Simulation summary

Formula & Symmetry & Method & Result \\
\hline
strontium copper silicide (SrCuSi$_{2}$) & P2$_{1}$/m & DFT-r2SCAN & elastic stiffness C44 76.8 GPa; elastic stiffness C55 50.9 GPa; elastic stiffness C66 59.3 GPa; elastic stiffness C15 -0.7 GPa; elastic stiffness C25 12.8 GPa; elastic stiffness C35 -11.0 GPa \\
Sc-Pd-Ag compound Sc$_{5}$PdAg$_{4}$ & P4/mmm & DFT-r2SCAN & unscreened intraband plasma energy 4.97 eV; minimum unscreened plasma energy over polarizations 4.36 eV; lowest bulk plasmon energy 11.25 eV; localized surface plasmon resonance quality factor −ε$_{1}$/ε$_{2}$ at 633 nm 0.44; opaque-surface solar absorptance α$_{sol}$ 40 %; daylight transmittance of a 10 nm film 55 % \\